DFT results

## bare Mo(110) versus dried amorphous SiO2, with strained, exposed Si and 1.4 free OH per nm², initial uptake of MoCl5 with no inhibitor, precursor pressure at the surface 10 Pa
transition-state theory on r²SCAN+rVV10 (no better than guessing on published processes) results
remark: this method missed its lab check on sticking probabilities; first steps on ideal surfaces, not a film's selectivity; one patch of a glass that a learned potential made; the slab has a lower form; this approach missed its lab check on selectivity; uptake on Mo(110) may be too high; uptake on dried SiO2 may be too high
log10 of the uptake rate on Mo(110) over that on dried SiO2 (250 °C): 0.0
log10 of the uptake rate on Mo(110) over that on dried SiO2 (400 °C): 0.0
log10 of the uptake rate on Mo(110) over that on dried SiO2 (550 °C): 0.0